r2SCAN+rVV10 gives TiCl4 adsorbed on graphite(0001) (coverage 0.77 per nm², intact) a d<sub>min</sub>(Cl_ads···C_surf), nonbonded of 3.42 Å and a largest adsorption-induced change in Ti-Cl bond length of 0.009 Å.